Task: estimate the r²SCAN result for O diffusion along the coincidence interface of Ir(111) with N-terminated wurtzite AlN(000-1) (4:3 surface unit cells, twist angle 30°, in-plane strain in AlN of 1% and 1%) (remark: this method missed its lab check; an idealized interface).
Answer: energy penalty for substitutional occupancy by O relative to its most stable state there 1.08 eV